DFT results

According to r2SCAN ΔSCF, As on N's site next to P on N's site in wurtzite GaN in P63mc (charge +2, atom: P with 4 Ga at 2.26 to 2.48 Å and 1 As at 2.46 Å, part of the defect) (remark: such values missed their lab check, which had only other elements) has an initial-state term of ΔEB(P 2p) (reference: P on the Ga site, defect charge +2) of -3.32 eV.